Calculations on amorphous Al0.5Si0.5O0.7N0.7 on GaN with dielectric-dependent PBE0 (remark: a learned potential made the glass) yield a calculated energy gap of the insulator of 5.856 eV. Calculations on a-HfO₂ with a crystalline HfTaN₂ metal gate, with 7 O/nm² at the interface with r²SCAN (remark: a learned potential made the glass; this method failed its lab check) yield a WF_eff of 4.453 eV. With r2SCAN+rVV10 with HSE06 band edges, we obtain for Zr₅Te₄(110) on top of MgCl₂(0001) (remark: this method failed a lab check: a barrier's change between two metals on one substrate) a Schottky barrier to the conduction band of 1.26 eV and a Schottky barrier to the valence band of 5.74 eV. With r²SCAN, we obtain for B in place of Si at the interface of NiSi2(111) on Si(111), type A (1.95×10¹⁴ per cm²) (remark: a lone dopant may differ; an idealized interface; this method failed its lab check) a site energy when replacing silicon in the interior of NiSi₂, with the main interface site taken as zero of 0.69 eV. With r2SCAN with hybrid band edges, we obtain for amorphous La0.6Zr0.4O1.7 on GaN (remark: a learned potential made the glass; this method failed a lab check: barrier for electrons) a CBO (La₀.₆Zr₀.₄O₁.₇ relative to GaN) of 1.711 eV. With r2SCAN+rVV10 with HSE06 band edges, we obtain for AlInP₂(001) [zincblende (100)] on top of LaYO₃(100) a VBO (AlInP₂ relative to LaYO₃) of 2.35 eV and a CBO (AlInP₂ relative to LaYO₃) of -1.82 eV. Calculations on Na₂O(111) on a RbLaSe₂(0001) substrate with r2SCAN+rVV10 yield a work of separation of 0.19 J m-2, a minimum distance across the interface d_min of 2.61 angstrom and an interface dipole Δ of 1.06 eV. Calculations on MgCu₂(111) on a KNO₃(112̄0) substrate with r2SCAN+rVV10 yield a minimum distance across the interface d_min of 2.00 angstrom and an interface dipole Δ of -0.09 eV.